Ta5NbC4 in P4/m, at 3 GPa by r2SCAN -> volume strain ε_V -1.004 %
ScInN₂ in I4₁/amd, at 2.5 GPa by r2SCAN -> volume strain ε_V -1.223 %
InAl₂P₃ in I4̄m2, at 2 GPa by r2SCAN -> volume strain ε_V -2.264 %
MgHg₃ZnTe₅ in R3m, at 1.5 GPa by r2SCAN -> volume strain ε_V -3.316 %